HSE06 run on Ti₂Pt₂Se₇Te (P3m1, #156) finished: calculated band gap = 0.0 eV
SG4 run on Tl-2212 (Ba₂CaCu₂Tl₂O₈) finished: calculated band gap = 0.0 eV